{"formula": "NbPd3", "sg": "#59", "xc": "DFT-HSE06", "remark": "doubtful: it includes the strain energy of another functional's geometry", "formation energy [eV per atom]": -0.55}
{"formula": "Ta4AuGa", "sg": "I422", "xc": "DFT-r2SCAN", "formation energy [eV per atom]": -0.11}
{"formula": "Cu3C", "sg": "#167", "xc": "TM", "remark": "doubtful: it includes the strain energy of another functional's geometry", "formation energy [eV per atom]": 0.64}
{"formula": "RuCoCuGa", "sg": "#99", "xc": "PET-OMat-S (machine-learned potential)", "formation energy [eV per atom]": 0.06}